Computed values

Ce-doped m-ZrO2 (P21/c), 12.5 cat% Ce, coherent with the (001) plane of the polar phase at 0% biaxial strain, in its own most stable orientation, one SQS supercell (Zr28Ce4O64) | DFT-LDA (remark: not checked against measurements) | mean static permittivity (at fixed strain): 21.0 | static permittivity normal to the film (at fixed strain, with its long axis along the film's normal and its twofold axis in the film's plane): 17.8 | mean optical permittivity: 5.60 | lowest principal static permittivity (at fixed strain): 17.7 | middle principal static permittivity (at fixed strain): 21.9 | highest principal static permittivity (at fixed strain): 23.4
amorphous In-Ga-Zn oxide (In:Ga:Zn = 3:1:1), In atom (neighbours O at 2.09, 2.12, 2.19, 2.21, 2.26 and 2.31 Å; nearest metal In at 3.16 Å; 2.73 Å from the defect) at interstitial H (charge +1; as a hydroxyl; nearest metals In at 2.5 Å, Ga at 2.6 Å, In at 2.7 Å, In at 2.7 Å and In at 2.8 Å) | LAK ΔSCF on r²SCAN geometries (remark: not checked against measurements; a learned potential made the glass; without the cell's charged background, about 0.2 eV higher per unit of positive charge) | core-level In 3d binding-energy shift (relative to its element's mean in the defect-free film): 0.11 eV
gaseous RhOCl2, name: dichlorooxorhodium | ωB97M-V//ωB97X-D3(BJ) | electronic energy of the quartet relative to the doublet: 0.62 eV
a-InGaZnO4 (cooling rate 3 K/ps), O atom (bonded to 1 In and 2 Ga at 1.86 to 2.27 Å), quenched sample no. 1, free of defects | LAK on r²SCAN geometries (remark: such values missed their lab check; a learned potential made the glass) | quadrupole coupling C_Q of ¹⁷O: 5.60 MHz
clean α-Al2O3(0001) surface, ordered monolayer of the thiol C12H10S (R-SH → RS* + H*, R = biphenyl-4-yl, H* on a surface anion), coverage 2.56 molecules nm⁻², 1 per surface cell | r²SCAN+rVV10 on rev-vdW-DF2 geometries (remark: this kind of calculation missed its lab check; such changes were mostly too negative) | change in work function on coating (the step in the vacuum level, with no band bending): -0.53 eV
reaction 6 Al(CH3)3(g) + 1/2 [ScI3]2(g) → Al3Sc(s) + 3 AlI(g) + 18 CH3(g) | optB88-vdW//rev-vdW-DF2 (remark: this method missed its lab check, putting depositions too far uphill) | electronic reaction energy: 36.66 eV | reaction free energy with each gas at 1 bar (200 °C): 25.79 eV | reaction free energy with each gas at 1 bar (300 °C): 23.87 eV | reaction free energy with each gas at 1 bar (400 °C): 21.97 eV
clean Mo(110), NH3 adsorbed, simulation cell cross-section 1.12 nm² | rev-vdW-DF2//r²SCAN+rVV10 (remark: this method missed its lab check on desorption) | molecular adsorption energy (negative if bound): -1.12 eV
Ge-doped polar orthorhombic Hf0.5Zr0.5O2 (Pca2₁) with Ge on 6.25% of cation sites, one Hf15Zr15Ge2O64 quasi-random supercell as a single-domain (111) film, equibiaxial strain of -2%, Voigt axes set with 1 on the long axis and 3 on the polarization vector counted from the fluorite structure | DFT-LDA (remark: not checked against measurements) | elastic constant C11: 397 GPa | elastic constant C22: 398 GPa | elastic constant C33: 384 GPa | elastic constant C23: 138 GPa | elastic constant C13: 134 GPa | elastic constant C12: 166 GPa
CH3CH(CH3)OH* dissociation to CH3C(CH3)OH* + H* at the (111) surface of nickel | r²SCAN+rVV10//rev-vdW-DF2 (remark: the same calculation in rev-vdW-DF2 missed its lab check) | activation barrier from the adsorbed reactant: 1.09 eV | energy of the transition state relative to the gas-phase reactant: 0.18 eV
alpha-Ga2O3 (R-3c), interstitial Si | r²SCAN with HSE06 band edges (remark: a lower state may be missing; an unsure finite-size correction) | zero phonon line (hole capture at charge +2): 3.47 eV | relaxation energy (hole capture at charge +2): 1.55 eV | mean phonon energy (hole capture at charge +2): 70 meV | lower bound on the Huang Rhys factor (hole capture at charge +2): 22.1 | classical barrier to nonradiative capture (hole capture at charge +2): 0.59 eV | emission width at 300 K (hole capture at charge +2): 0.83 eV
N2O adsorbed on bare Si(100), with buckled dimers (p(2×2)), coverage 0.85 per nm², intact | ωB97M-V//r²SCAN+rVV10 (remark: the same calculation in r2SCAN+rVV10 missed its lab check; at best metastable, as a reacted form is lower in r2SCAN+rVV10) | adsorption energy (negative if bound): -1.18 eV
V_O–F complex near the a-HfO2/a-InGaZn4O7 interface, 0.6 Å into the a-InGaZn4O7 from interface 1 | HISS (remark: one site in one model; a nearby site is lower; a lower state of another sort isn't counted; includes a wider rearrangement of the stack; a lower structure may be missing; not checked against measurements) | binding energy (positive if bound) relative to a free F atom (Fermi level at the VBM of amorphous InGaZn4O7): 2.18 eV | binding energy (positive if bound) relative to a free F atom (Fermi level at mid-gap of amorphous InGaZn4O7): 3.88 eV | binding energy (positive if bound) relative to a free F atom (Fermi level at the CBM of amorphous InGaZn4O7): 5.57 eV
clean Ru(0001), band of the skeletal bend at C bonded to two C and N (mixed with the skeletal bend at CH bonded to two C and Ru; the 3rd highest in wavenumber of 3 such; one mode per cell) at the reacting site after the step aniline → NHPh* + H* (aniline dissociates at a bond to H), supercell cross-section 1.0 nm² | r²SCAN+rVV10 (remark: such values missed their lab check in r2SCAN+rVV10; the product may have lower forms) | harmonic wavenumber: 409 cm-1 | harmonic wavenumber with D in place of H: 367 cm-1
clean W(100), one impact of a neutral 8 eV He atom, incident along the normal, on a line that passes 0.19 Å from W 1.5 Å below the top and 0.21 Å from W 4.7 Å below the top, slab at 0 K, depths below the host's highest atom, negative above it | r²SCAN molecular dynamics (remark: one trajectory, not a mean) | kinetic energy of the slab (at 22.7 fs): 0.34 eV | kinetic energy of the slab (at 27.7 fs): 0.47 eV | kinetic energy of the slab (at 31.8 fs): 0.50 eV | kinetic energy of the slab (at 35.5 fs): 0.48 eV | kinetic energy of the slab (at 42.5 fs): 0.39 eV | kinetic energy of the slab (at 46 fs): 0.34 eV
pseudomorphic V on Pd(110) | RPBE (remark: the same calculation in r2SCAN+rVV10 missed its lab check on wetting; the program warned about an electronic state; the slab's magnetism may be an artefact) | energy per atom to add monolayer 1 from the unstrained bulk metal (negative if it wets): 0.01 eV | change in surface energy from the first monolayer, against the bulk metal: 0.01 J/m² | binding energy per atom of the first monolayer against free atoms (positive if bound): 4.83 eV
α-quartz SiO2 (P3221), B on Si's site next to interstitial H, charge 0, C1 symmetry, local vibrational mode: the 2nd highest of 7 | HSE06 at r²SCAN's lattice (remark: its lab check passed, but had no case like this) | harmonic wavenumber: 1374 cm-1
gas-phase reaction Ni(vtms)(CO)3 → Ni(CO)3 + SiMe3(vinyl), vtms: vinyltrimethylsilane | a collision-limit estimate on PBE0-D3(BJ) (remark: not checked against measurements) | log10 of an upper bound on the high-pressure rate constant in s⁻¹ (200 °C): 10.7 | log10 of an upper bound on the high-pressure rate constant in s⁻¹ (300 °C): 12.2
gas-phase dissociative ionization e⁻ + PMe2(NHMe) → PMe(NHMe) + CH3⁺ + 2 e⁻ | ωB97M-V//ωB97X-D3(BJ) (remark: not checked against measurements) | thermochemical threshold energy at 0 K: 12.70 eV
gas-phase dissociative ionization e⁻ + AlCl(NMe2)2 → Al(NMe2)2⁺ + Cl + 2 e⁻ | ωB97M-V//ωB97X-D3(BJ) (remark: not checked against measurements) | thermochemical threshold energy at 0 K: 11.51 eV
the aqueous cleavage of the Si-N bond of Si(OSiH3)3-NHSiH3 (a cluster model of silicon oxynitride) by OH⁻, 3 further explicit waters, etchant at 1 mol/L, associative path | r²SCAN-D4/SMD//B3LYP-D4 (remark: this method missed its lab check) | Gibbs energy of the reactant complex relative to the separated reactants (25 °C): 29.2 kJ/mol | Gibbs energy of the first transition state relative to the separated reactants (Si-O forms, 25 °C): 38.0 kJ/mol | Gibbs energy of the first intermediate relative to the separated reactants (adduct, 25 °C): -1.4 kJ/mol | Gibbs energy of the second transition state relative to the separated reactants (H transfer, 25 °C): 27.4 kJ/mol | Gibbs energy of the second intermediate relative to the separated reactants (adduct, 25 °C): 19.9 kJ/mol | Gibbs energy of the product complex relative to the separated reactants (25 °C): -40.1 kJ/mol
a-InGaZnO (In:Ga:Zn = 1:2:1), In atom (bonded to 6 O; 3.59 Å from the defect) at an O vacancy holding one H (charge +1; as H on metal; the missing O was bonded to 1 Ga and 3 Zn; nearest metals Zn at 1.7 Å, Zn at 1.9 Å, Zn at 2.1 Å, Ga at 2.7 Å and In at 3.5 Å) | LAK on r²SCAN geometries (remark: such values missed their lab check, which had only other elements; a learned potential made the glass) | quadrupole coupling C_Q of ¹¹⁵In: -219 MHz
Si(CH3)3(N(CH3)2) + Si2H6 → SiH(CH3)2(N(CH3)2) + CH3SiH2SiH3 (gas phase, ligand exchange) | ωB97X-D3(BJ) | Si-H distance (new bond in the first product): 1.49 Å | Si-H Mayer bond order (new bond in the first product): 0.94 | Hirshfeld charge on the Si in the first product: 0.39 e | Si-C distance (new bond in the second product): 1.88 Å | Si-C Mayer bond order (new bond in the second product): 1.11 | Hirshfeld charge on the Si at the reaction site in the second product: 0.23 e
SiH2F* dissociation into SiH2* and F* on the Si-terminated C49-TiSi2(021) surface (a < c < b) | harmonic transition-state theory on rev-vdW-DF2 (remark: this method missed its lab check on barriers) | log10 of the forward rate constant in s⁻¹ (200 °C): 4.6 | log10 of the forward rate constant in s⁻¹ (300 °C): 5.9 | log10 of the forward rate constant in s⁻¹ (400 °C): 6.9 | log10 of the backward rate constant in s⁻¹ (300 °C, per site at unit coverages): 6.7
porous organosilicate glass (SiCOH) with two methyl groups to three Si (modelled as Si27C18O45H54), reaction Si-CH3 + H2O → Si-OH + CH4 of one molecule with one Si-CH3 bond, at one 1.84 Å bond picked as typical, with the attacked Si bonded to 3 O and 1 C, and the leaving C to 3 H and 1 Si at angles of 110°, 111° and 111° to the bond | transition-state theory on r²SCAN+rVV10 (remark: not checked against measurements; the glass is a bond-switching model; no tunnelling or back reaction) | log10 of the prefactor in s⁻¹ (including the zero-point term, 900 °C): 11.9